[r2SCAN+rVV10] YInS2 [C2/m], (001) surface: surface energy σ = 0.3 J/m^2
[r2SCAN+rVV10] NaLiMgGeSe4(101) slab [I-4, tetragonal] (remark: may be polar): surface energy σ = 0.5 J/m^2
[r2SCAN+rVV10] AgCu2VTe4 [P-42m], (100) surface: surface energy σ = 0.5 J/m^2
[r2SCAN meta-GGA] Sc2OsGa(331) slab [Fm-3m, cubic]: surface energy σ = 1.7 J/m^2